DFT results

crystal; space group; theory; remark; magnetic moment per atom [Bohr magnetons per atom]
AcAl2; Fd-3m, no. 227; r2SCAN; -; 0.00
Mg12W11SeO48; C2, no. 5; r2SCANh; -; 0.00
Li5Ti10B24; P2/m, no. 10; r2SCAN; -; 0.00
PaCo2Zn; P6_3/mmc, no. 194; r2SCAN; -; 0.00
Tl2TeO4; P4_2/mbc, no. 135; r2SCAN; -; 0.00
Mg6ZnIn5; P2/m, no. 10; r2SCAN; -; 0.00
Hf32CuC28S8; R3m, no. 160; PBEsol; -; 0.00
Ag11Cu4Ta4SbTe20; P-4, no. 81; r2SCAN+rVV10; -; 0.00
cubic antiperovskite Ni3GaN; -; r2SCAN; -; 0.00
PbGe5O12; P-31m, no. 162; r2SCAN+rVV10; -; 0.00
Ca3Ni20Ge6; Fm-3m, no. 225; r2SCAN; the magnetic order is undecided; 0.00
zinc metaborate (ZnB2O4); I-4, no. 82; r2SCAN+rVV10; -; 0.00